Calculated properties

[HSE06] O vacancy in a sandwich of monoclinic HfO2(010) between Pt(111) electrodes, N = 9.4×10¹³ cm⁻², 2.1 Å from the electrode's outermost plane at interface 2, site with 3 Hf and 1 Pt bonds (remark: one site in one model; run without spin; not checked against measurements): formation energy with EF at the electrode Fermi level, relative to O2 molecules = 2.41 eV, ΔE(O at this site → O interstitial inside the metal electrode), negative if downhill = 3.57 eV, O transfer energy from this site to the nearer interface (negative = favourable) = 0.00 eV
[r²SCAN+rVV10] H2Se adsorbed on bare Ir(111), coverage 0.98 per nm², reacted: split into Se (on Ir) and 2 × H (on Ir), 2 Se-H bonds opened (remark: this method missed its lab check; other products may be lower): reactive adsorption energy from the gas (negative if exothermic) = -3.68 eV
[RPBE] B2 RuAl (Pm-3m), Co on Al's site (remark: not checked against measurements): relaxation volume = -1.6 Å^3, m_loc (solute) = 1.8 μB, total magnetization change on defect formation = 2.9 μB, slope of the defect formation energy versus biaxial strain in the (001) plane (tensile positive) = 21 meV/%, ∂E_form/∂ε for [100] uniaxial loading with free lateral relaxation, tensile strain positive = 7 meV/%
[HSE06 (relaxed in HSE06)] F occupying the oxygen site in a-InGaZnO4 cooled from the melt at 3 K/ps, at an O site with original In–O bond lengths of 2.06, 2.09 and 2.10 Å, EF at the CBM, referenced to ½F2 and ½O2 (remark: a learned potential made the glass; not checked against measurements; one site in one model): energy required to form the defect in charge state +1 = -0.84 eV, energy required to form the defect in charge state -1 = -0.31 eV
[HSE06] an O vacancy with added H near the interface of amorphous Al2O3 on amorphous InGaZn4O7, 6.4 Å into the amorphous InGaZn4O7 from interface 1 (remark: one site in one model; the passivant doesn't stay bonded at the defect; includes a wider rearrangement of the stack; not checked against measurements): energy to release H to an interstitial site 6.9 Å into amorphous InGaZn4O7, Fermi level at the CBM of amorphous InGaZn4O7 = 0.15 eV
[PBE0-D3(BJ)] gas-phase reaction Ir(EtCp)(CO)2 + H2 → IrH(CO)2 + EtCpH (remark: not checked against measurements; the saddle lies below the separated products; oxidative addition wasn't searched): one-step barrier height in enthalpy at 298 K with respect to the free reactants = 143.3 kJ mol⁻¹, ΔS‡ (298 K, 1 bar), one step, relative to separated reactants = -120 J/(mol K)
[rev-vdW-DF2//r²SCAN+rVV10] α-cristobalite SiO2(101) with 4.9 × 10^14 cm⁻² single silanols, after adsorbing 4.9 × 10^14 cm⁻² HF, removal of one surface atom as H2O(g), cell area 1.63 nm² (remark: not checked against measurements; an upper bound): removal energy at the easiest site found, with any ligands taken from the surface = 0.63 eV
[binary-encounter-Bethe (BEB) theory on Hartree-Fock orbitals with an ωB97M-V threshold] gaseous MoS3, name: molybdenum trisulfide (remark: not checked against measurements; Hartree-Fock's electronic state may differ from DFT's): ionization rate constant Kiz for Maxwellian electrons at Te = 2 eV = 7e-16 m³/s, ionization rate constant Kiz for Maxwellian electrons at Te = 3 eV = 5.1e-15 m³/s, ionization rate constant Kiz for Maxwellian electrons at Te = 5 eV = 2.9e-14 m³/s, ionization rate constant Kiz for Maxwellian electrons at Te = 10 eV = 1.3e-13 m³/s
[r2SCAN] amorphous oxide with a metal composition of In:Ga:Zn = 1:3:2, O atom (bonded to 2 Ga and 1 Zn; 2.48 Å from the defect) at an O vacancy holding one H (charge -1; as H on metal; the missing O was bonded to 1 In and 3 Ga; nearest metals Ga at 1.8 Å, Ga at 2.2 Å, In at 2.2 Å, Ga at 2.4 Å and Ga at 3.0 Å) (remark: not checked against measurements; a learned potential made the glass; metals trap two of the electrons, and in HSE06 such forms are almost never as stable as charge +1; includes a lasting rearrangement of the glass; without the cell's charged background, about 0.2 eV higher per unit of positive charge; with the core hole its sign may differ): initial-state oxygen 1s core-electron binding energy minus its mean value in the film without defects = 0.00 eV, ΔEB(O 1s, initial state) with respect to the same site in the defect-free cell = 0.12 eV
[CCSD(T)//ωB97X-D3(BJ)] gas-phase dissociative electron attachment e⁻ + MoMe3 → MoMe2 + CH3⁻ (remark: not checked against measurements): minimum energy thermochemically required for the reaction at 0 K = 2.43 eV
[LAK on r²SCAN geometries] C2/m β-Ga2O3 with 8.33% Hf-for-Ga substitution (3.2×10²¹ dopants per cm³), r2SCAN cell dimensions of the dopant-free crystal, periodic neutral dopants on 6-coordinate sites with O ligands, spin-orbit effects excluded (remark: not checked against measurements): Fermi-surface band velocity as a fraction of the undoped band's, corrected for folding by the dopant superlattice = 0.94, unfolded-band spectral weight at kF = 91 %, Hf contribution to the band at the Fermi level = 5.0 %, Fermi-surface band character from the original atom on the dopant site, before substitution = 4.0 %
[PBEsol + Boltzmann transport with a constant mean free path] antiperovskite Sc3InC (Pm-3m), r2SCAN structure (remark: the same calculation in r2SCAN missed its lab check; its Fermi surface is small, so slight doping could change this greatly): effective carrier density derived from the magnitude of the averaged Hall coefficient at 295 K = 0.0469 ×10²² cm⁻³, μH(295 K) per nm of mean free path = 5.33 cm² V⁻¹ s⁻¹
[CCSD(T)//ωB97X-D3(BJ)] reaction CH2Br2(g) + e⁻ → CHBr2(g) + H⁻(g) (remark: not checked against measurements): minimum energy thermochemically required for the reaction at 0 K = 3.40 eV
[rev-vdW-DF2] Mo(C2H5)F4 adsorbed on Mo(110) (remark: this method missed its lab check; some starts fell apart, so it may be short-lived): E_form using solid Mo and CH4, HF and H2 gases as references = -2.81 eV
[harmonic transition-state theory on RPBE//rev-vdW-DF2] decomposition of adsorbed CHNH2 to adsorbed CNH2 and adsorbed H on the silicon-terminated (10-11) face of hexagonal MoSi2: log₁₀ of the forward rate constant kf (s⁻¹) at 200 °C = 7.9, log₁₀ of the forward rate constant kf (s⁻¹) at 300 °C = 9.0, log₁₀ of the forward rate constant kf (s⁻¹) at 400 °C = 9.8, log10 of the site-normalized backward rate constant in s⁻¹ at unit coverages, 300 °C = 7.6
[r²SCAN+rVV10//rev-vdW-DF2] decomposition of surface-bound OBO to surface-bound BO and oxygen adatom on Ru(10-15) (remark: the same calculation in rev-vdW-DF2 missed its lab check): forward barrier Ea,fwd, referenced to the adsorbed reactant = 1.18 eV
[ωB97M-V//r²SCAN+rVV10 with a CCSD(T) cluster correction] Si(001) surface with a 2×1 surface unit cell and H termination, reaction H* + H* → H2(g) (recombinative desorption) with one atom from each of two neighbouring top atoms that aren't dimerised (SiH-H and GeH-H), surface supercell of 2.36 nm² (remark: not checked against measurements): E_rxn to fully separated products = 0.12 eV, reaction energy to the adsorbed products, before desorption = 0.06 eV, desorption energy of the gaseous product = 0.05 eV
[r²SCAN+rVV10] rutile-phase TiO2 containing 1 Sc and 1 Sb in place of Ti atoms per 8 formula units, lowest-energy configuration found, zero stress, space group C2/m, axes of the ideal rutile cell with a ≤ b (remark: this method missed its lab check; undoped rutile TiO2 comes out much too soft): soft-mode wavenumber along a = 119 cm-1, soft phonon frequency for polarization along b = 119 cm-1, soft-mode frequency along the c axis = 80 cm-1, relative contribution of the soft mode to the lattice dielectric constant along a = 0.25, fraction of the b-axis ionic permittivity due to the soft mode = 0.25, Δε_soft/ε_ion along c = 0.83
[PBEsol (partly with r²SCAN force constants) + T-matrix and Boltzmann transport] hexagonal GaN, substitutional Hf impurity at the Ga site, net charge +1 per defect, number density 1 x 10^20/cm^3, scattering by free charge carriers excluded (remark: the same calculation in r2SCAN missed its lab check on dopants that give free carriers; the defect's scattering is probably a little low; from a small supercell, whose images affect the defect strongly): mean phonon-defect scattering rate τ⁻¹ at a frequency of 1 THz = 0.22 ns⁻¹, mean phonon-defect scattering rate τ⁻¹ at a frequency of 1.5 THz = 1.4 ns⁻¹, mean phonon-defect scattering rate τ⁻¹ at a frequency of 2 THz = 7.1 ns⁻¹, mean phonon-defect scattering rate τ⁻¹ at a frequency of 3 THz = 130 ns⁻¹, mean phonon-defect scattering rate τ⁻¹ at a frequency of 4 THz = 66 ns⁻¹, mean phonon-defect scattering rate τ⁻¹ at a frequency of 6 THz = 32 ns⁻¹
[HSE06] an O vacancy with added H near the interface of amorphous SiO2 on amorphous InGaZnO4 (model 2), 6.6 Å into the amorphous InGaZnO4 from interface 1 (remark: one site in one model; shallow levels aren't counted; the passivant doesn't stay bonded at the defect; includes a wider rearrangement of the stack; its depth differs with its charge): lowest-formation-energy charge state across the whole amorphous InGaZnO4 band gap = 3 e
[r2SCAN] amorphous oxide with a metal composition of In:Ga:Zn = 1:1:2, O atom (bonded to 1 In and 2 Zn; 1.70 Å from the defect) at interstitial H (charge +1; as a hydroxyl; nearest metals Zn at 2.2 Å, Zn at 2.5 Å, In at 2.6 Å, In at 2.8 Å and In at 2.8 Å) (remark: such values missed their lab check; a learned potential made the glass): ¹⁷O quadrupolar coupling constant C_Q = 3.42 MHz, quadrupole asymmetry parameter η = 0.24
[ωB97X-D3(BJ)] gaseous ScH(OMe)2, name: hydridodimethoxoscandium: centre-to-ligand Sc–H distance = 1.855 Å, centre-to-ligand Sc–O distance = 1.860 Å, θ_H-Sc-O = 118 deg, angle between two Sc–O bonds = 124 deg
[r2SCAN] asymmetric 27.8° grain boundary (2 -8 7)/(-10 4 1) (Σ13) in fcc Cu (remark: not checked against measurements; sensitive to the k-points): GBE = 0.81 J/m²
[HSE06] α-Al2O3 (R-3c, #167), interstitial Al, charge -2, spin 1/2, about C3 symmetry, nucleus: Al with 3 O at 1.80 Å and 1 Al at 2.25 Å, part of the defect, 2.42 Å from the atom with the most spin (remark: the state is in doubt): aluminum-27 nuclear quadrupole coupling eQV_zz/h = -24.9 MHz, η = 0.00, Voronoi spin population of the atom = 0.311 electrons, atomic s spin population ρs (PAW sphere) = 0.047 electrons, net p-electron spin within the atom's projector augmented-wave sphere = 0.102 electrons, atomic d spin population ρd (PAW sphere) = 0.028 electrons
[ωB97X-D3(BJ)] gaseous HfEtCl⁻, doublet, anion of: chloro(ethyl)hafnium: Hirshfeld charge q(Hf) = -0.20 e, q_Hirshfeld(Et) = -0.42 e, Hirshfeld charge q(Cl) = -0.39 e, Hirshfeld ρs(Hf) = 0.97, Hirshfeld ρ_spin(C₂H₅) = 0.03, Hirshfeld ρs(Cl) = 0.01
[PBE0-D3(BJ)/SMD//B3LYP-D4] the aqueous cleavage of the Si-Ge bond of Si(GeH3)3-GeH3 (a cluster model of SiGe) by OH⁻, 3 further explicit waters, etchant at 1 mol/L, associative path (remark: this method missed its lab check; ωB97M-V's barriers for Ge and SiGe are far above those from measured etch rates): largest free energy barrier at 25 °C measured from the reactants or any preceding minimum = 68.4 kJ mol⁻¹, log10(k_Eyring/s⁻¹) per bond at 25 °C with 1 mol/L etchant = 0.8
[HSE06-D3(BJ)//r²SCAN+rVV10] amorphous Si2N2O with 1.7 NH2, 3.4 OH and 3.4 NH per nm², reaction O-H* + PH2(tBu) → O-PH(tBu)* + H2 (PH2(tBu) = (tert-butyl)phosphine), 1.18 nm² cell (remark: not checked against measurements; its edge-sharing tetrahedra may be unusually reactive; one patch of a glass that a learned potential made; the slab has a lower form): net reaction energy with reactants and products at infinite separation = -0.38 eV
[PBEsol] Zr-doped rutile TiO2 (1 Zr replacing Ti in 8 formula units), (101) thin film commensurately strained to IrO2, film space group P-1 (remark: not checked against measurements; for one orientation of the dopants): strain energy E_strain relative to the zero-stress cell = 29.2 meV per formula unit, mean of the two in-plane principal stresses (tension taken as positive) = -6.8 GPa, in-plane strain imposed via the basal lattice parameter (positive = tensile) = -3.49 %, film in-plane strain set through cell parameter c (positive in tension) = 5.83 %
[r2SCAN] wurtzite AlN (P6_3mc, #186), interstitial Al, defect charge of +3: net Bader charge of one aluminum atom located 0.0 Å from the centre of the defect = 2.39 e, net Bader charge of one nitrogen atom located 1.8 Å from the centre of the defect = -2.38 e, N Bader charge averaged over 2 atoms located 2.0 Å from the center of the defect = -2.44 e, N Bader charge averaged over 2 atoms located 2.1 Å from the center of the defect = -2.43 e, Al Bader charge averaged over 3 atoms located 2.4 Å from the center of the defect = 2.39 e, Al Bader charge averaged over 2 atoms located 2.5 Å from the center of the defect = 2.39 e
[optB88-vdW//rev-vdW-DF2] reaction Al(N(CH3)3)* → Al* + N(CH3)3* on Al-terminated γ-TiAl(110) (remark: this method puts whole depositions too far uphill): energy change of the surface reaction, each species adsorbed on its own = 0.23 eV
[RPBE//r²SCAN+rVV10] gaseous GaF2(CH3) (remark: only r2SCAN+rVV10 has a lab check's verdict): ΔE_dimerization per dimer (negative if bound) = -1.17 eV
[PBEsol on HSE06 geometries] o-Hf0.5Zr0.5O2(100) on a-SiO2, model's 2 Hf atoms bonded to six O in the orthorhombic Hf0.5Zr0.5O2 in a stack (remark: atoms' shifts narrowly missed their lab check; one small model of the interface; the alloy is an ordered stand-in; the frozen core made Hf's shifts 21% too large in test molecules): mean initial-state Hf 4f binding-energy shift (relative to the mean line inside the orthorhombic Hf0.5Zr0.5O2) = 0.22 eV, lowest initial-state Hf 4f binding-energy shift (relative to the mean line inside the orthorhombic Hf0.5Zr0.5O2) = 0.08 eV, highest initial-state Hf 4f binding-energy shift (relative to the mean line inside the orthorhombic Hf0.5Zr0.5O2) = 0.37 eV